First-principles data

Compound, Symmetry, Theory, Calculated difference between the minimum direct gap and the fundamental gap with the TASK functional [eV]
Cu2MnSiS4, Pmn21, TASK, 0.04
tetragonal Hf3GeO8, "I-42m, #121", TASK, 0.12
monoclinic Ca3GaN3, "P2_1/c, #14", TASK, 0.00
cubic Sr2Ge, "Fm-3m, #225", TASK, 0.00